First-principles data

| formula | case | method | remark | result |
|---|---|---|---|---|
| isolated He⁰–Te⁰ atom pair | lowest electronic state found, classical scattering, repulsive part of the potential, vs. center-of-mass energy | scalar-relativistic LDA | not checked against measurements | diffusion cross section at 100 eV 1.80 Å²; diffusion cross section at 300 eV 0.912 Å²; diffusion cross section at 1000 eV 0.368 Å²; diffusion cross section at 3000 eV 0.137 Å² |
| a-SiO2, surface OH number density = 4.1 per nm² | etch step (*O)SiF3 + HF(g) + HF(g) → *OH + HF(g) + SiF4(g) (HF breaking the last Si-O back bond, with a second HF as the proton's relay; once the site has reacted with 2 HF), Si site with initial d(Si–F) = 1.56, 1.57, 1.57 Å and d(Si–O) = 1.60 Å, 1.45 nm² supercell | r2SCAN+rVV10 | this method missed its lab check on barriers; a better way to the gas may need less; a higher saddle may lie on the way; one patch of a glass that a learned potential made; one site of one small amorphous model; the surface is metastable, as it has a lower form | overall activation barrier including product desorption (maximum energy increase from any state to a subsequent one) 1.05 eV |
| polar orthorhombic ZrO2 whose cation sites are 12.5% Al and 6.25% Ge, with 3.12% of the O sites vacant to compensate | 0 GPa, Zr26Al4Ge2O62 quasirandom supercell, single configuration | DFT-HSE06 | not checked against measurements; the polar phase is strongly distorted | lattice constant a 5.306 Å; lattice constant b 5.005 Å; unit-cell edge c 5.063 Å |
| amorphous In2O3 | In atom (bonded to 6 O and 1 H; to 6 O without the defect; 2.03 Å from the defect) at interstitial H (charge -1; as H on metal; nearest metals In at 1.9 Å, In at 2.0 Å, In at 2.9 Å, In at 3.0 Å and In at 3.2 Å) | DFT-r2SCAN | such values missed their lab check, which had only other elements; a learned potential made the glass; usually not the lowest form at this charge; the sign means little, as η is near 1 | ¹¹⁵In nuclear quadrupole coupling constant (C_Q) -109 MHz; electric field gradient asymmetry parameter 0.91 |
| ligand-exchange pathway from Ta(CH3)3Cl2 + Al(CH3)3 to Ta(CH3)4Cl + Al(CH3)2Cl in the gas phase | - | collision-limit rate theory on PW6B95-D3(BJ)//ωB97X-D3(BJ) | not checked against measurements; no saddle was found, and the real rate may be far lower | log10 rate constant (upper bound, cm3 molecule-1 s-1, 100 °C, high-P limit) -12.2; log10 rate constant (upper bound, cm3 molecule-1 s-1, 200 °C, high-P limit) -11.3; log10 rate constant (upper bound, cm3 molecule-1 s-1, 300 °C, high-P limit) -10.7; log10 rate constant (upper bound, cm3 molecule-1 s-1, 400 °C, high-P limit) -10.3 |
| HfO2/SiO2 on Si0.75Ge0.25(001) strained to Si | interstitial H (charge -1; 1.4 Å into the amorphous SiO2 from the Si0.75Ge0.25/SiO2 interface at the channel's upper face; nearest its centre are H at 0.0 Å, Si at 1.5 Å and O at 2.4 Å) in a stack | PBEsol on HSE06 geometries | atoms' shifts narrowly missed their lab check; one small model of the interface; the alloy is an ordered stand-in | initial-state shift in the 2p binding energy of one silicon atom caused by the defect centered 1.5 Å away -0.50 eV; initial-state shift in the 1s binding energy of one oxygen atom caused by the defect centered 2.4 Å away -0.35 eV; initial-state shift in the 1s binding energy of one oxygen atom caused by the defect centered 2.5 Å away -0.36 eV; initial-state shift in the 2p binding energy of one germanium atom caused by the defect centered 3.0 Å away -0.31 eV; initial-state shift in the 2p binding energy of one silicon atom caused by the defect centered 3.0 Å away -0.44 eV; initial-state shift in the 1s binding energy of one oxygen atom caused by the defect centered 3.2 Å away 0.02 eV |
| the gas-phase dissociative ionization e⁻ + Mo(MeCp)(CO)2 → Mo(CO)2 + MeCp⁺ + 2 e⁻ | - | r2SCAN-D4//ωB97X-D3(BJ) | not checked against measurements; a ground state's spin is unsure | 0 K thermochemical threshold energy 12.00 eV |
| dissociation of adsorbed cyclo[CH(SiH3)CHCHCHCH] into adsorbed Cp and SiH3 on the Ni-terminated (100) surface of δ-Ni2Si (lattice parameters b < a < c) | - | rev-vdW-DF2 | not checked against measurements | reaction energy relative to isolated adsorbed species, without coadsorbate interactions -0.29 eV |
| gaseous InMe2(CH2tBu) | name: dimethyl(neopentyl)indium | r2SCAN-D4//ωB97X-D3(BJ) | not checked against measurements | vertical ionization energy 8.14 eV; adiabatic IE 7.27 eV; adiabatic electron affinity (AEA) 0.41 eV; anion VDE 1.09 eV |
| surface reaction Ti(HI)(NH)I2_ads → Ti(NH)I2_ads + HI_ads at the N/Ti-terminated (100) surface of TiN | - | rev-vdW-DF2 | this method missed its lab check; the top lies below the separated reactants or products | barrier height from the adsorbed reactant to the transition state 0.05 eV |
| a-InGaZnO (In:Ga:Zn = 1:1:2) | metal atom (of those within 4 Å) whose 1s level changes most at interstitial H (charge +1) | DFT-r2SCAN | such values missed their lab check; a learned potential made the glass | average absolute value of e²qQ/h (C_Q) for ⁷¹Ga at 7 such sites occupied by gallium 17.3 MHz; absolute ⁷¹Ga C_Q (lowest of 7 sites where that metal is Ga) 6.9 MHz; magnitude of the strongest ⁷¹Ga NMR quadrupolar coupling C_Q among 7 such Ga sites 27.5 MHz; site-to-site variation (1σ) in the magnitude of the ⁷¹Ga nuclear quadrupole coupling constant C_Q among 7 gallium sites 6.6 MHz |
| gaseous W(CO)4 | name: tetracarbonyltungsten | ωB97M-V without VV10//ωB97X-D3(BJ) | not checked against measurements | orientationally averaged static electronic polarizability 16.7 Å³ |